amorphous In-Ga mixed oxide with a molar In-to-Ga ratio of 1:5, O atom (neighbours Ga at 1.93 Å (which has 5 O), Ga at 1.96 Å (4 O), In at 2.10 Å (6 O), In at 2.28 Å (6 O); 3.58 Å from the defect) at an O vacancy (charge +2; the missing O was bonded to 3 Ga; nearest metals Ga at 1.6 Å, Ga at 2.4 Å, Ga at 3.1 Å, In at 3.3 Å and Ga at 3.6 Å), 1 eV smearing, energy calibration from the experimental ZnO peak position by LAK with a full core hole on r²SCAN geometries (remark: not checked against measurements; a learned potential made the glass; includes a lasting rearrangement of the glass) => absolute height of the 1st of 4 peaks in the oxygen K-edge absorption spectrum 1.17 Mb, cross section at the 2nd of 4 maxima in the O K-edge NEXAFS 0.77 Mb, σ_abs at the 3rd of 4 O K-edge peaks 0.67 Mb, photoabsorption cross-section σ at O K-edge peak 4 of 4 0.42 Mb
a-InGaZnO₄ at a low density of 5.53 g/cm³, O atom (neighbours Ga at 1.90 Å (which has 5 O), In at 2.06 Å (5 O), In at 2.18 Å (6 O)), quenched structure 6, no defects, broadening of 1 eV, energy axis shifted so the ZnO peak matches experiment by r²SCAN with a full core hole (remark: not checked against measurements; a learned potential made the glass) => absolute height of the 1st of 4 peaks in the oxygen K-edge absorption spectrum 0.66 Mb, cross section at the 2nd of 4 maxima in the O K-edge NEXAFS 0.87 Mb, σ_abs at the 3rd of 4 O K-edge peaks 0.80 Mb, photoabsorption cross-section σ at O K-edge peak 4 of 4 0.38 Mb
amorphous Ga-Zn mixed oxide with a molar Ga-to-Zn ratio of 5:1, O atom (neighbours Ga at 1.87 Å (which has 5 O), Ga at 1.95 Å (6 O), Ga at 1.98 Å (5 O), Ga at 2.34 Å (4 O); 3.74 Å from the defect) at an O vacancy (charge 0; the missing O was bonded to 3 Ga; nearest metals Ga at 1.5 Å, Ga at 1.6 Å, Ga at 2.2 Å, Ga at 3.1 Å and Zn at 3.5 Å), 1 eV smearing, energy calibration from the experimental ZnO peak position by LAK with a full core hole on r²SCAN geometries (remark: not checked against measurements; a learned potential made the glass) => absolute height of the 1st of 3 peaks in the oxygen K-edge absorption spectrum 1.27 Mb, cross section at the 2nd of 3 maxima in the O K-edge NEXAFS 0.77 Mb, σ_abs at the 3rd of 3 O K-edge peaks 0.43 Mb
amorphous Ga-Zn mixed oxide with a molar Ga-to-Zn ratio of 1:1, O atom (neighbours Ga at 1.89 Å (which has 5 O), Ga at 1.97 Å (4 O), Zn at 2.05 Å (4 O), Zn at 2.11 Å (4 O)), quenched structure 7, no defects, broadening of 1 eV, energy axis shifted so the ZnO peak matches experiment by LAK with a full core hole on r²SCAN geometries (remark: not checked against measurements; a learned potential made the glass) => absolute height of the 1st of 2 peaks in the oxygen K-edge absorption spectrum 1.00 Mb, cross section at the 2nd of 2 maxima in the O K-edge NEXAFS 0.99 Mb